Computed values

Q: What does r²SCAN give for the (100) face of monoclinic Cu2Ru3O8 in C2/m, no. 12 (14.1 Å slab)?
A: The ⟨d_NN⟩ is 1.932 Å, the film thickness t from the outermost nuclear positions is 12.65 Å and the smallest interatomic separation is 1.827 Å.

Q: What does GGA-PBEsol give for the (100) face of monoclinic Mn2Fe3Ni2 in C2/m, no. 12 (4.9 Å slab) (remark: not the ground state)?
A: The ⟨d_NN⟩ is 2.368 Å, the film thickness t from the outermost nuclear positions is 4.134 Å and the smallest interatomic separation is 2.275 Å.

Task: estimate the r²SCAN result for the (110) surface of RhPt in P4/nmm (7.7 Å film).
Answer: ⟨d_NN⟩ 2.645 Å, film thickness t from the outermost nuclear positions 5.697 Å and smallest interatomic separation 2.603 Å

Q: What does HSE give for the (101) surface of BaZnSe2 in P42/m (8.5 Å film)?
A: The ⟨d_NN⟩ is 2.605 Å, the film thickness t from the outermost nuclear positions is 6.785 Å and the smallest interatomic separation is 2.306 Å.

Q: What does HSE06+D3 give for a 2D form of monoclinic In2Po5 in C2/m, no. 12 (2-layer slab)?
A: The ⟨d_NN⟩ is 2.908 Å, the distance between the outermost atomic planes is 11.21 Å and the mean interlayer distance is 6.921 Å.

Q: What does r²SCAN give for the (010) face of monoclinic Zr2S3 in C2/m, no. 12 (5.4 Å slab)?
A: The ⟨d_NN⟩ is 2.527 Å, the film thickness t from the outermost nuclear positions is 3.728 Å and the smallest interatomic separation is 2.507 Å.

Task: estimate the r²SCAN result for the (100) face of tetragonal BaCu2GaS4 in I-42m, no. 121 (12.7 Å slab).
Answer: ⟨d_NN⟩ 2.347 Å, film thickness t from the outermost nuclear positions 12.88 Å and smallest interatomic separation 2.202 Å

Task: estimate the HSE result for the (11-20) face of rhombohedral InAl3As3Sb in R3m, no. 160 (6.3 Å slab).
Answer: ⟨d_NN⟩ 2.492 Å, film thickness t from the outermost nuclear positions 4.935 Å and smallest interatomic separation 2.420 Å